First-principles data

We ran v2-sregTM on Ba2LaZrO6 [C2/m] (-2.4% uniaxial strain along [010]) and found that its near-Fermi-level density of states (DOS, window half-width ≈ 0.2 eV) is 1.066 states/eV per atom.

When Hf2InN [P63/mmc] (+3% biaxial strain in the (11-20) plane, other dimensions held) is calculated with DFT-HSE06, the near-Fermi-level density of states (DOS, window half-width ≈ 0.2 eV) is 0.321 states/eV per atom, the E(ε) − E(0) is 32.03 meV per atom and the average in-plane normal stress (+ tensile, − compressive) is 9.523 GPa.